Within DFT-r2SCAN, Y2WO6 [P2/c] is found to have an elastic shear modulus of 79 GPa and a Young modulus of 205 GPa.